Calculated properties

Mg4S2SeTe [P3m1] by DFT (PBE) => lowest optical phonon at the zone centre (negative if imaginary) 37.69 cm⁻¹, mean electronic relative permittivity 4.663, long-wavelength refractive index (mean over directions) 2.159
V2BiYO8 [I-4] by DFT (PBE) => volume 13 Å³/atom
ZrTi3Si4 [Pm], +2.4% biaxial strain in the (001) plane by DFT (PBEsol) => lattice constant a 5.178 Å, lattice constant b 3.750 Å, lattice constant c 6.464 Å, density 4.594 g/cm³, mean distance to the nearest neighbour 2.531 Å, shortest distance from Ti to its first shell of neighbours 2.570 Å
Pt4SeS7, sheet, +2% biaxial strain in its plane by DFT (r2SCAN) (remark: doubtful) => electron affinity 4.8 eV